First-principles data

r²SCAN predicts that an In atom (with a share of the trapped electrons; neighbours O at 2.13, 2.14, 2.18 and 2.19 Å; nearest metal Ga at 2.66 Å; 2.27 Å from the defect) at an O vacancy holding one H (charge -1; as H on metal; the missing O was bonded to 1 In and 2 Ga; nearest metals Ga at 1.6 Å, Ga at 1.8 Å, In at 2.3 Å, Zn at 3.2 Å and Zn at 3.2 Å) in amorphous InGaZnO4 with a low mass density of 4.75 g cm⁻³ (remark: not checked against measurements; a learned potential made the glass; metals trap two of the electrons, and in HSE06 such forms are almost never as stable as charge +1; without the cell's charged background, about 0.2 eV higher per unit of positive charge; with the core hole its sign may differ) has an In 1s binding energy shift in the initial-state approximation, relative to the In mean in the pristine film of 0.20 eV and an initial-state In 1s core-level binding energy shift relative to the same atom in the defect-free structure of -0.05 eV.